First-principles data

PBE run on BeY2SrO5 in I4/mcm, tetragonal finished: total magnetic moment per atom = 0.00 μ_B/atom
r2SCAN+rVV10 run on Be11SiB2C4 in Pmmn, orthorhombic finished: total magnetic moment per atom = 0.00 μ_B/atom
r2SCAN run on MnMoV in I4mm, tetragonal finished: total magnetic moment per atom = 0.00 μ_B/atom
r2SCAN+rVV10 run on BrF in P21, monoclinic finished: total magnetic moment per atom = 0.00 μ_B/atom
r2SCAN run on Ga3In3Fe2S12 in P63, hexagonal finished: total magnetic moment per atom = 0.00 μ_B/atom
PBE run on Rb4EuSi2Te6 in C2 finished: total magnetic moment per atom = 0.54 μ_B/atom
r2SCAN+D3 run on AsCl5 in R3m finished: total magnetic moment per atom = 0.00 μ_B/atom
r2SCAN run on SmSeO3F in P21/m, monoclinic (remark: 4f moments left out) finished: total magnetic moment per atom = 0.00 μ_B/atom
r2SCAN run on BaSi2S5 in R-3c, rhombohedral finished: total magnetic moment per atom = 0.00 μ_B/atom
r2SCAN run on Al2CaO4 in P-1, triclinic finished: total magnetic moment per atom = 0.00 μ_B/atom
r2SCAN+rVV10 run on Pd4LiP2 in Cmmm, orthorhombic finished: total magnetic moment per atom = 0.00 μ_B/atom
PBE run on NdTaO4 in Cmcm (remark: 4f moments left out) finished: total magnetic moment per atom = 0.00 μ_B/atom
r2SCAN run on Pd3K in Pm-3m, cubic finished: total magnetic moment per atom = 0.20 μ_B/atom
r2SCAN run on Ra2MgUO6 in R-3m finished: total magnetic moment per atom = 0.00 μ_B/atom
r2SCAN+rVV10 run on Ti3Nb4C in C2/m finished: total magnetic moment per atom = 0.00 μ_B/atom
r2SCAN run on Fe3RuSi4 in P4/mmm (remark: the magnetic order is undecided) finished: total magnetic moment per atom = 0.00 μ_B/atom
r2SCAN+U run on Ni2Fr3Cl7 in Cmmm, orthorhombic finished: total magnetic moment per atom = 0.00 μ_B/atom
r2SCAN run on CrFeCo2 in P4/mmm finished: total magnetic moment per atom = 0.46 μ_B/atom
r2SCAN run on Pt4SrGe4 in P42/nmc, tetragonal finished: total magnetic moment per atom = 0.00 μ_B/atom
r2SCAN run on Sn2InRb in P212121, orthorhombic finished: total magnetic moment per atom = 0.00 μ_B/atom
r2SCAN run on Zr3Ag in Pm-3n finished: total magnetic moment per atom = 0.00 μ_B/atom
r2SCAN run on Ta3V2Os3 in Pmm2 finished: total magnetic moment per atom = 0.00 μ_B/atom
PBE run on Ag3NiTeF3 in P6322 finished: total magnetic moment per atom = 0.25 μ_B/atom
r2SCAN run on GaZnPt in P42/mmc, tetragonal finished: total magnetic moment per atom = 0.00 μ_B/atom
r2SCAN run on KCaF3 in Pnma finished: total magnetic moment per atom = 0.00 μ_B/atom
r2SCAN run on SnEu2PbTe4 in P4/mmm, tetragonal finished: total magnetic moment per atom = 0.00 μ_B/atom
r2SCAN run on GaPdMn in P63/mmc, hexagonal finished: total magnetic moment per atom = 1.35 μ_B/atom
r2SCAN run on BiRhSm in Pnma, orthorhombic (remark: 4f moments left out) finished: total magnetic moment per atom = 0.00 μ_B/atom
r2SCAN+rVV10 run on SnK2SeS in Pnma, orthorhombic finished: total magnetic moment per atom = 0.00 μ_B/atom
r2SCAN run on OsZrSb in F-43m, cubic finished: total magnetic moment per atom = 0.00 μ_B/atom
r2SCAN run on Ru2BaO6 in P-31m, trigonal finished: total magnetic moment per atom = 0.00 μ_B/atom
PBE run on Ti3Fe4Ge in I41/amd finished: total magnetic moment per atom = 0.00 μ_B/atom